Calculations on NiFe2Ru [P4/mmm] with PBEsol (remark: doubtful: the cell is unstable against strain in DFT) yield a stiffness matrix element C11 of 238.2 GPa, a stiffness matrix element C12 of 256.4 GPa, a stiffness matrix element C13 of 160.0 GPa, a stiffness matrix element C33 of 330.7 GPa and a stiffness matrix element C44 of 134.1 GPa.
With PBEsol, we obtain for the (001) surface of V4GaS8 [F-43m] (4.8 Å film) an ionisation energy of 5.24 eV.
With SevenNet-l3i5 (machine-learned potential), we obtain for NbScSi4 [Amm2] (remark: without LO-TO splitting) a top zone-centre optical mode of 375 cm⁻¹.
Calculations on a neutral Mn-site vacancy (V_Mn) in pyrochlore Mn2Y2O7 (44-atom cell) with vdW-DF-cx yield a total spin moment per cell of 17 μ_B and a maximum spin magnetic moment on a single atom of 2.611 μ_B.